Simulation summary

rev-vdW-DF2 gives the reaction MoHCp(CO)3* → MoHCp(CO)2* + CO* on Mo(110) precovered with 11.4 H per nm² (1.75 nm² surface supercell) (remark: the saddle has no imaginary mode on a rigid slab; DFT didn't follow the whole path; the saddle is mainly another motion than the bond's breaking) a stretched Mo-C bond length in the TS geometry (bond breaking) of 2.65 Å, a net Bader charge of the adsorbate at the transition state of -2.71 e and a ΔE_ZPE‡ for the forward reaction of -0.01 eV.